Calculated properties

At the rMS-RPBEl level, Pb at the Ti position in L12 TiPt3 (1 in every 8 substituted) (remark: doubtful: it includes the strain energy of another functional's geometry) shows a substitution energy of 3.56 eV.
At the MS-PBEl level, Ru at the Mg position in spinel MgV2O4 (Fd-3m) (1 in every 4 substituted) (remark: not the ground state; doubtful: it includes the strain energy of another functional's geometry) shows a substitution energy of 7.14 eV.
At the HSE06 level, Se at the As position (site 2 of 5) in InAl5As5Sb (Pm) (1 in every 20 substituted) shows a substitution energy of 0.62 eV.
At the HSE06 level, Pb at the vanadium position (7-fold site) in V5Se4 (I4/m) (1 in every 15 substituted) (remark: doubtful: it includes the strain energy of another functional's geometry) shows a substitution energy of 3.32 eV.